We ran DFT (r2SCAN) on Cu2ZnSiTe2S2 in P1 and found that its mass density is 5.12 g/cm^3, its energy above the convex hull of competing phases is 51 meV/atom and its cohesive energy E_c is 3.46 eV per atom.
When ZnAlSbTe in Pmn21 (temperature: 300) is calculated with Boltzmann equation in the hybrid HSE06, the HSE06 lattice thermal conductivity κ_lat at 300 K, averaged over x, y and z is 13.93 W/(m K), the phonon thermal conductivity κ_ph in the direction where it is lowest, from the Boltzmann equation with HSE06 at 300 K is 13.27 W/(m K), the ratio of κ_L along the most conductive direction to that along the least conductive at 300 K (Boltzmann transport, HSE06) is 1.11, the mean phonon Γ/ω (HSE06, 300 K) is 0.7 % and the fractional contribution of the wave-like channel to κ_ph at T = 300 K (BTE, HSE06 force constants) is 0.33 %.
When BeAl2S4 in I-42m is calculated with Boltzmann equation in r2SCAN, the fraction of the phonon thermal conductivity carried by interband tunneling at 300 K (r2SCAN BTE) is 0.37 %, the r2SCAN Boltzmann-transport lattice thermal conductivity anisotropy (highest/lowest direction) at 300 K is 1.05, the worst-direction phonon thermal conductivity k_ph at 300 K (Boltzmann transport, r2SCAN) is 26.91 W/(m K), the mode-averaged phonon linewidth normalized by frequency at 300 K with the r2SCAN meta-GGA is 0.5 % and the average κ_L (r2SCAN, 300 K) is 27.4 W/(m K).
We ran DFT (r2SCAN) on the (211) surface of ordered V3Ge0.5Si0.5 in Pm-3 and found that its electron work function is 3.99 eV.